{"compound": "trigonal Mo2SSe2Te", "space_group": "P3m1, No. 156", "system": "biaxially strained by -0.75% in the (0001) plane", "method": "rSCAN", "hole mass (harmonic mean over directions) [m_e]": 1.046}
{"compound": "Fe2RhNi5", "space_group": "Pmmm", "method": "SevenNet-0 (machine-learned potential)", "shear modulus (Hill average) [GPa]": 56.74, "Young's modulus (Hill average) [GPa]": 153.6, "Poisson's ratio (Hill average)": 0.353, "longitudinal speed of sound in a polycrystal [km/s]": 5.225, "transverse speed of sound in a polycrystal [km/s]": 2.489, "elastic Debye temperature [K]": 369.1}
{"compound": "hexagonal manganese bismuth", "space_group": "P6_3/mmc, No. 194", "system": "+2.4% biaxial strain parallel to (0001), zero out-of-plane strain", "method": "LDA", "net magnetic moment [μB/atom]": 1.67, "lab value": "unstrained MnBi (NiAs type, low-temperature phase, P63/mmc): saturation moment per atom = 1.92 μB"}
{"compound": "cubic KAgGeF6", "space_group": "F-43m, No. 216", "method": "PBE", "volume [Å³/atom]": 17.5}
{"compound": "cubic CdNi2O4", "space_group": "Fd-3m, No. 227", "method": "PBEsol", "density [g/cm³]": 6.468, "mean distance to the nearest neighbour [Å]": 1.977, "lattice constant a [Å]": 8.450, "mean distance from the Cd site to its 4 nearest neighbours [Å]": 2.139}
{"compound": "rhombohedral ordered Mg0.75Zn0.25O", "space_group": "R-3m, No. 166", "system": "under an applied pressure of 9 GPa", "method": "SevenNet-l3i5 (machine-learned potential)", "volume [Å³/atom]": 9.3}
{"compound": "zinc-blende GaAs", "space_group": "F-43m", "system": "-1% biaxial strain in the (001) plane", "method": "r²SCAN0", "calculated smallest direct gap [eV]": 1.868, "lab value": "unstrained GaAs (F-43m): band gap = 1.43 eV (bulk)"}
{"compound": "tetragonal LaSn2NbO6", "space_group": "P4/mmm, No. 123", "method": "SevenNet-0 (machine-learned potential)", "formation energy [eV/atom]": -1.82}
{"compound": "hexagonal LiGaSSe", "space_group": "P-6m2, No. 187", "method": "PBE+D3(BJ)", "formation energy [eV/atom]": -0.46}
{"compound": "trigonal ordered Sn0.5Si0.5C", "space_group": "P3m1, No. 156", "method": "PET-OMAD-S (machine-learned potential)", "elastic constant C44 [GPa]": 88.84}
{"compound": "cubic Cs2RbYF6", "space_group": "Fm-3m, No. 225", "method": "HSE06@PBE", "calculated band gap [eV]": 8.34}
{"compound": "rhombohedral ordered Sn0.5Ge0.4Si0.1", "space_group": "R3m, No. 160", "method": "SevenNet-l3i5 (machine-learned potential)", "lowest optical phonon at the zone centre (negative if imaginary) [cm⁻¹]": 25.46}
{"compound": "orthorhombic NbRe3", "space_group": "Cmmm, No. 65", "method": "PBEsol", "density [g/cm³]": 17.76, "mean distance to the nearest neighbour [Å]": 2.678, "lattice constant a [Å]": 3.124, "lattice constant b [Å]": 4.412, "lattice constant c [Å]": 8.840, "mean distance from the Re site to its first shell of neighbours [Å]": 2.840}
{"compound": "MgCdZn2O4", "space_group": "R3m", "system": "+1.5% biaxial strain in the (0001) plane, other dimensions held", "method": "PBE", "mean distance to the nearest neighbour [Å]": 2.029, "shortest distance from Mg to its first shell of neighbours [Å]": 1.981, "longest distance from Mg to its first shell of neighbours [Å]": 2.046}
{"compound": "CdSn3O4", "system": "2D sheet", "method": "PW91", "remark": "doubtful", "electron affinity [eV]": 2.74}
{"compound": "rhombohedral AgSbTi2O6", "space_group": "R3, No. 146", "method": "MACE-MPA-0 (machine-learned potential)", "bulk modulus [GPa]": 36}
{"compound": "rhombohedral ordered In0.4Al0.6Bi", "space_group": "R3m, No. 160", "method": "PBE", "density [g/cm³]": 6.291, "mean distance to the nearest neighbour [Å]": 2.815, "lattice constant a [Å]": 4.662, "lattice constant c [Å]": 57.03, "mean distance from the Bi site to its 4 nearest neighbours [Å]": 2.855}
{"compound": "CaZnCl4", "system": "2D sheet", "method": "PBE", "ionization energy [eV]": 7.94}
{"compound": "ordered W0.5Mo0.5Se2", "system": "2D sheet", "method": "MS2", "ionization energy [eV]": 5.36}
{"compound": "orthorhombic Ti2Ta2NbVC6", "space_group": "Amm2, No. 38", "method": "r2SCAN", "lattice constant a [Å]": 4.381, "lattice constant b [Å]": 4.397, "lattice constant c [Å]": 13.14, "density [g/cm³]": 8.835, "mean distance to the nearest neighbour [Å]": 2.143, "shortest distance from Ta to its first shell of neighbours [Å]": 2.167}
{"compound": "orthorhombic HfCo5NiGe6", "space_group": "Cmm2, No. 35", "system": "under an applied pressure of 5 GPa", "method": "r2SCAN", "net magnetic moment [μB/atom]": 0.08}
{"compound": "InGa3Al2N6", "space_group": "Cm", "system": "+1% biaxial strain in the (001) plane", "method": "PBE", "mean electron effective mass [m_e]": 0.18}
{"compound": "beta-cesium chloride", "system": "+2% uniaxial deformation along [110]", "method": "RPBE", "energy relative to the unstrained cell [meV/atom]": 0.604, "uniaxial stress, positive in tension [GPa]": 0.233}
{"compound": "Ti2RuFeO6", "space_group": "R3", "method": "PET-OMat-S (machine-learned potential)", "remark": "doubtful: it relaxed to a cell whose proportions differ from the given one's by over 8%; without LO-TO splitting", "highest zone-center phonon frequency [cm-1]": 633}